First-principles data

Within EAM (force field), WAg (space group Cmmm) is found to have a lowest optical phonon at the zone centre (negative if imaginary) of 54.18 cm⁻¹. Within SevenNet-l3i5 (machine-learned potential), MgHgSe2 (space group P3m1) (-2.25% uniaxial strain along [1-100]) is found to have a lowest optical phonon at the zone centre (negative if imaginary) of 38.04 cm⁻¹. ordered Sn0.125Ge0.875 (space group P-43m) was studied in DFT-PBE, where its lowest optical phonon at the zone centre (negative if imaginary) equals 61.97 cm⁻¹. trigonal Cs3Sb2Br9 (space group P-3m1) (+2% uniaxial strain along [1-100], other dimensions held) was studied in MACE-MPA-0+D3(BJ) (machine-learned potential), where its lowest optical phonon at the zone centre (negative if imaginary) equals 14.56 cm⁻¹.